Computed values

TaN(001)/a-Al2O3/TaN(001) stack with 4.8 extra O atoms per nm², O atom (bonded to 2 Al at 1.74 to 1.79 Å and 1 Ta at 2.09 Å; 1.9 Å into the amorphous Al2O3 from the electrode's outer plane) in a stack | PBEsol ΔSCF on r²SCAN geometries (remark: atoms' shifts narrowly missed their lab check; one small model of the interface; the stack has a lower, rebuilt form; the oxide's binding energies are probably too high) | O 1s core-electron binding energy (CEBE) from the Fermi level, with one-line calibration to experiment 531.70 eV
bixbyite In2O3 (Ia-3, no. 206), scandium incorporated on the indium sublattice, charge +1, spin 1/2, on the In site with 6 O at a mean 2.19 Å, about C1 symmetry, nucleus: In with 6 O at 2.12 to 2.21 Å, 2.21 Å from the atom with the most spin | PBEsol on HSE06 geometries (remark: the isotropic part lacks core polarization) | isotropic part of the ¹¹⁵In hyperfine interaction -88.7 MHz | anisotropic ¹¹⁵In hyperfine interaction constant b (A∥ = a + 2b) -1.80 MHz
single Rh atom on freestanding 1H-MoSe2 monolayer with two adjacent Se column vacancies (four Se atoms missing), at the saddle point for penetration through the sheet | r²SCAN+rVV10 | d_⊥ from the sheet mid-plane 0.58 Å | Bader charge on the Rh atom -0.17 e | site-projected moment of Rh (Hirshfeld scheme) 0.15 μ_B | net spin moment 1 μ_B | closest Rh–Mo distance 2.20 Å | closest Rh–Se distance 2.62 Å
monoclinic HfO2 (P21/c, no. 14), nickel incorporated on the hafnium sublattice | DD-RSH-CAM (remark: a charge may not be stable; this method missed its lab check on levels) | zero-phonon line for electron capture in charge state -1 4.96 eV | d_FC (electron capture, initial charge state -1) 1.03 eV | average phonon energy for electron capture in charge state -1 72 meV | lower bound on the electron–phonon coupling strength (Huang–Rhys S) for electron capture at defect charge -1 14.3 | configuration-coordinate crossing-point barrier for electron capture by the -1 charge state 3.73 eV | peak emission energy E_em for electron capture at charge -1 (if radiative) 3.93 eV
w-GaN:B with B at 8.33% of cation sites, (0001) layer, +2% biaxial strain, one quasi-random Ga44B4N48 structure, lowest polarization-inversion path found with no constraint on the path, 48 formula units | r²SCAN+rVV10 | cell volume per cation at the saddle point 22.53 Å3 | c/a ratio in the transition-state geometry 1.607 | computed electronic band gap (at the transition state) 2.24 eV
Ni at the Σ19 (116)[1-10] symmetric tilt grain boundary in bcc Mo, one solute atom per 0.61 nm² | r2SCAN (remark: only its sign was checked against measurements) | change in ideal work of separation per segregant atom, Rice-Wang thermodynamic model, segregant at its most favourable site on either fracture surface (negative if embrittling) 0.02 eV | segregation-induced change in ideal work of fracture per unit area, solute at its most stable site on either fracture surface 0.01 J m⁻²
a-InGaZnO (In:Ga:Zn = 4:2:3), O atom (bonded to 3 In at 2.03 to 2.11 Å), pristine, quenched model 3 | r2SCAN (remark: such values missed their lab check; a learned potential made the glass) | ¹⁷O quadrupole coupling constant (C_Q) 4.68 MHz | asymmetry parameter η of the electric field gradient tensor 0.21
stack of monoclinic HfO2(001) between TiN(111) electrodes, interface-2 | r2SCAN (remark: one small model of the interface) | Ti-Hf bonds per unit interface area, from electrode Ti to oxide Hf 3.1 per nm² | d_avg(Ti-Hf) across the electrode/oxide interface 2.99 Å | Ti-O bonds per unit interface area, from electrode Ti to oxide O 17.6 per nm² | d_avg(Ti-O) across the electrode/oxide interface 2.16 Å
a-InGaZnO (In:Ga:Zn = 2:2:1), O atom (neighbours Ga at 1.86 Å (which has 5 O), Ga at 1.88 Å (4 O), Zn at 2.13 Å (5 O)), pristine, quenched model 2 | HSE06 ΔSCF on r²SCAN geometries (remark: not checked against measurements; a learned potential made the glass) | O 1s XPS binding energy shift vs. the mean over O atoms in the defect-free film -0.62 eV
reaction GeH3(NCO)(g) → GeH2(NCO)(g) + H(g) | r²SCAN-D4//ωB97X-D3(BJ) (remark: not checked against measurements) | 0 K bond dissociation energy 3.38 eV
bare Ru(0001), reaction Hf(NMe2)4 → C8H23HfN4* + H* (by C-H scission; Hf(NMe2)4 = tetrakis(dimethylamido)hafnium) at a full inhibitor layer of pivalic acid (bound by tBuCOOH → C5H9O2* + ½ H2; 3.8 per nm²), 1.57 nm² cell | rev-vdW-DF2//r²SCAN+rVV10 (remark: not checked against measurements) | TS energy relative to separated reactants 1.11 eV | E_a from the adsorbed state 1.69 eV | increase in TS energy caused by the inhibitor, relative to the uninhibited surface, each at its best site 3.95 eV | reaction energy from the separated reactants to the adsorbed products 0.54 eV
AsH3 adsorption complex on OH-covered amorphous Al2O3, with 7.2 OH groups/nm², undissociated, 0.90 molecules/nm² | ωB97M-V//r²SCAN+rVV10 (remark: not checked against measurements; one small patch, and a learned potential made the glass; the surface is metastable, as it has a lower form) | adsorption energy, defined as E(adsorbate/surface) − E(surface) − E(free adsorbate) -0.41 eV
YPt2Sn intermetallic (P63/mmc, no. 194), relaxed using the r2SCAN functional | r²SCAN + spin-orbit coupling + Boltzmann transport with a constant mean free path (remark: not checked against measurements) | Δρ_⊥/ρ_0 (orbital, averaged over three axes, Bλ = 100 T·nm) 1.2 % | Δρ_⊥/ρ_0 (orbital, averaged over three axes, Bλ = 1000 T·nm) 42 % | longitudinal orbital MR (three-axis average, field × mean free path = 100 T nm) 0.73 % | longitudinal orbital MR (three-axis average, field × mean free path = 1000 T nm) 23 %
a-InGaZnO (In:Ga:Zn = 1:1:4), Zn atom (bonded to 3 O; to 4 O without the defect; 1.48 Å from the defect) at an O vacancy (charge 0; the missing O was bonded to 4 Zn; nearest metals Zn at 1.5 Å, Zn at 1.8 Å, Zn at 1.9 Å, Zn at 3.2 Å and Zn at 3.3 Å) | LAK on r²SCAN geometries (remark: such values missed their lab check; a learned potential made the glass) | ⁶⁷Zn quadrupolar coupling constant C_Q 12.0 MHz
a-Si3N4 surface bearing 4.3 NH2 groups and 4.3 NH groups per nm², reaction N-H* + MoCl5 → N-MoCl4* + HCl at a full inhibitor layer of 1,2,4-triazole (bound by triazole + NH2* → C2H2N3* + NH3; 3.4 per nm²), supercell area 1.16 nm², p_gas = 10 Pa | transition-state theory on optB88-vdW//r²SCAN+rVV10 (remark: not checked against measurements; its edge-sharing tetrahedra may be unusually reactive; one patch of a glass that a learned potential made; the slab has a lower form; with estimated vibrations) | base-10 logarithm of the unimolecular rate constant from the adsorbed state in s⁻¹ at 400 °C -9.1
Zr_Al in RuAl(100) (Al-terminated, top-plane site) | rev-vdW-DF2 | Zr height above the topmost atoms of the clean surface 0.28 Å | displacement Δr of Zr from its nominal lattice site 0.28 Å | minimum Zr–Ru interatomic distance 2.59 Å | minimum Zr–Al interatomic distance 3.07 Å | Zr Bader charge 1.22 e | maximum host-atom displacement 0.07 Å
gaseous SeHCl⁺, doublet, cation of: chlorohydridoselenium | ωB97X-D3(BJ) | Hirshfeld charge of the selenium atom 0.64 e | Hirshfeld charge of the hydrogen atom 0.14 e | Hirshfeld charge of the chlorine atom 0.23 e | Hirshfeld spin on Se 0.74 | Hirshfeld spin on H 0.01 | Hirshfeld spin on Cl 0.24
monoclinic ZrO2, space group P21/c, with Ga on 3.12% and Nb on 3.12% of cation sites, fully relaxed, single Zr30GaNbO64 SQS | PBEsol (remark: not checked against measurements) | E − E_Pca2_1 -51.8 meV per formula unit
Ta at the Σ11 (113)[1-10] symmetric tilt grain boundary in fcc Cu, one solute atom per 0.85 nm² | PBEsol (remark: only its sign in r2SCAN was checked against measurements) | change in ideal work of separation per segregant atom, Rice-Wang thermodynamic model, segregant remaining at its as-fractured site (negative if embrittling) 1.27 eV
Ge (Fd-3m), interstitial Ag at the coherent twin boundary on (111), charge +1 | HSE06 on r²SCAN geometries (VASP) (remark: not checked against measurements) | segregation energy for the most stable site in the planar fault, with negative values meaning binding -0.226 eV
the reaction SiFN(CH3)2* → N(CH3)2* + SiF* on Si-terminated hexagonal MoSi2(10-11) | harmonic transition-state theory on optB88-vdW//rev-vdW-DF2 (remark: the same calculation in rev-vdW-DF2 missed its lab check on barriers; no saddle was found on the path) | lg(k_fwd/s⁻¹) at 200 °C 8.5 | lg(k_fwd/s⁻¹) at 300 °C 9.5 | lg(k_fwd/s⁻¹) at 400 °C 10.3 | lg(k_rev/s⁻¹) at 300 °C, site-normalised, unit coverages 9.6
gas-phase DEA reaction SiH2=NH + e⁻ → SiH2N + H⁻, parent molecule: silanimine | PBE0-D3(BJ)//ωB97X-D3(BJ) (remark: not checked against measurements) | thermochemical threshold at 0 K 3.92 eV
elementary reaction Ta(NH)Cl2* + H* → Ta(NH)Cl* + HCl* on ε-TaN(10-11) with N termination | RPBE//rev-vdW-DF2 (remark: a lower path, on which other bonds change too, may exist; the barrier may be far too high, as the path may not begin at the reactant's lowest pose; the saddle is mainly another motion than the bond's breaking; a reactant or product has no intact minimum) | E_act vs. separately adsorbed reactants 3.36 eV
an isolated pair of neutral Na and Rb atoms, lowest electronic state found, head-on collision, by centre-of-mass energy | scalar-relativistic Hartree-Fock (remark: not checked against measurements) | internuclear separation at closest approach for E = 1 eV 2.602 Å | internuclear separation at closest approach for E = 3 eV 2.076 Å | internuclear separation at closest approach for E = 10 eV 1.642 Å | internuclear separation at closest approach for E = 30 eV 1.305 Å | internuclear separation at closest approach for E = 100 eV 0.947 Å | internuclear separation at closest approach for E = 300 eV 0.700 Å